Within RPBE ΔSCF on r2SCAN+rVV10 geometries, a Cl atom (bonded to 3 Cu of the surface) of the adsorbed product of the step MoOCl4 → MoOCl3* + Cl* on bare Cu(111) slab (adsorption density 1.14 nm⁻²) (remark: its lab check passed, but had no case like this; may be in another magnetic state; the product may have lower forms) is found to have a Cl 2p3/2 binding energy (referenced to the Fermi level, calibrated to one measured line) of 198.27 eV.
C2H6 adsorbed on NiAl(110) exposing both Al and Ni atoms was studied in detailed balance with unit sticking on r2SCAN+rVV10//rev-vdW-DF2 (remark: the same calculation in rev-vdW-DF2 missed its lab check on binding energies), where its log10 of the desorption rate constant in s⁻¹ at 200 °C equals 12.0, its log10 of the desorption rate constant in s⁻¹ at 300 °C equals 12.2 and its log10 of the desorption rate constant in s⁻¹ at 400 °C equals 12.3.
tetragonal (P4mm) PbTiO3(001) sandwiched between short-circuited Ag(001) electrodes (17 cation planes thick, ending in PbO, fcc Ag strained to fit the film, abrupt single-domain model, at the interface that the polarization points toward) was studied in r2SCAN+rVV10 (remark: not checked against measurements; the electrode is strained by up to 5.0%), where its interfacial Pb–Ag contact density (Pb in the film, Ag in the electrode) equals 6.6 per nm², its shortest contact distance between film Pb and electrode Ag atoms equals 2.84 Å and its mean contact distance between the film's lead and the electrode's silver atoms equals 2.84 Å.
Within harmonic transition-state theory on r2SCAN+rVV10//rev-vdW-DF2, CH2CHCHCH2O* → CH2CHCHCHO* + H* on Rh(111) (remark: the same calculation in rev-vdW-DF2 missed its lab check on barriers; the slab's lower magnetic state isn't used) is found to have a log10 of the forward rate constant in s⁻¹ at 200 °C of 12.3, a log10 of the forward rate constant in s⁻¹ at 300 °C of 12.4, a log10 of the forward rate constant in s⁻¹ at 400 °C of 12.6 and a log10 of the site-normalized backward rate constant in s⁻¹ at unit coverages, 300 °C of 5.2.
The reaction C4H10O3P* + H* → BuPO3H2 at a full inhibitor layer of butylphosphonic acid (bound by BuPO3H2 + OH* → PC4H10O3* + H2O; 3.4 per nm²) on amorphous SiO2 with 4.1 OH per nm² (1.45 nm² cell) was studied in transition-state theory on HSE06-D3(BJ)//r2SCAN+rVV10 (remark: r2SCAN+rVV10 missed its lab check on layers' densities and losses; one patch of a glass that a learned potential made; other bonds change too; the loss may only thin the layer; the slab has a lower form), where its common logarithm of the net per-site reaction rate in s⁻¹ at 150 °C, competition from other reactions ignored equals -23.2, its common logarithm of the net per-site reaction rate in s⁻¹ at 250 °C, competition from other reactions ignored equals -14.7, its common logarithm of the net per-site reaction rate in s⁻¹ at 350 °C, competition from other reactions ignored equals -9.0 and its common logarithm of the net per-site reaction rate in s⁻¹ at 450 °C, competition from other reactions ignored equals -4.9.
An O atom (bonded to 1 In, 1 Ga and 2 Zn; 2.85 Å from the defect) at an O vacancy (charge 0; the missing O was bonded to 1 In and 2 Ga; nearest metals Ga at 1.5 Å, In at 1.7 Å, Ga at 2.9 Å, In at 3.0 Å and Zn at 3.2 Å) in amorphous 4:2:3 indium-gallium-zinc oxide was studied in r2SCAN (remark: such values missed their lab check; a learned potential made the glass), where its ¹⁷O QCC (C_Q) equals 2.15 MHz and its asymmetry parameter η of the electric field gradient tensor equals 0.56.
Within r2SCAN+rVV10, zinc blende GaN with La on 4.17% of the cation sites (stress-free, one quasi-random Ga46La2N48 cell) (remark: not checked against measurements) is found to have a relative energy with respect to the wurtzite phase of 19.7 meV per formula unit.
Within HSE06 on r2SCAN geometries, a Ga atom (bonded to 5 O; 3.48 Å from the defect) at interstitial H (charge -1; as H on metal; nearest metals Ga at 1.6 Å, Ga at 2.4 Å, Ga at 2.6 Å, Ga at 2.9 Å and Ga at 2.9 Å) in glassy Ga2O3 (remark: such values missed their lab check; a learned potential made the glass; the structure isn't a minimum in HSE06; usually not the lowest form at this charge) is found to have a ⁷¹Ga quadrupole coupling C_Q (eQV_zz/h) of 11.7 MHz.